SrNiSnN in P4/nmm by SevenNet-0 (machine-learned potential) → ΔHf -0.3 eV per atom